DFT results

formula	symmetry	system	theory	remark	result
Y₁₀In₃Te₃	No. 189	neutral missing indium atom, 32-atom cell	r2SCAN	-	mean radial shift ⟨Δr⟩ of the defect's first neighbours (negative if inward) -0.002 Å; largest displacement of a host atom 0.106 Å
Ta₂Nb₅	No. 12	neutral missing tantalum atom, 28-atom cell	r2SCAN	doubtful: the result may have an error that comes from the set-up or the analysis	mean radial shift ⟨Δr⟩ of the defect's first neighbours (negative if inward) -0.031 Å
In₄GaPSb₄	No. 8	neutral antimony antisite on the indium site (site 1 of 4), 30-atom cell	r2SCAN	-	mean radial shift ⟨Δr⟩ of the defect's first neighbours (negative if inward) 0.095 Å; largest displacement of a host atom 0.257 Å
TiWPt₂Al₄	No. 25	neutral platinum antisite on the aluminum site (site 4 of 4), 32-atom cell	r2SCAN	-	mean radial shift ⟨Δr⟩ of the defect's first neighbours (negative if inward) 0.002 Å; largest displacement of a host atom 0.075 Å
W₄Ni₉	No. 166	neutral missing tungsten atom (16-fold site), 52-atom cell	r2SCAN	-	mean radial shift ⟨Δr⟩ of the defect's first neighbours (negative if inward) -0.012 Å; largest displacement of a host atom 0.083 Å
LiCaAs	No. 129	neutral lithium antisite on the calcium site, 24-atom cell	PBEsol	-	mean radial shift ⟨Δr⟩ of the defect's first neighbours (negative if inward) -0.043 Å; largest displacement of a host atom 0.113 Å
Sn₂Ge₂SSe₇	No. 6	neutral selenium antisite on the tin site (next to 1 S and 5 Se), 24-atom cell	r2SCAN+D3(BJ)	-	mean radial shift ⟨Δr⟩ of the defect's first neighbours (negative if inward) -0.013 Å; largest displacement of a host atom 0.061 Å
ScNi₃B₂	No. 74	neutral missing nickel atom (4-fold site), 36-atom cell	r2SCAN	-	mean radial shift ⟨Δr⟩ of the defect's first neighbours (negative if inward) -0.069 Å; largest displacement of a host atom 0.154 Å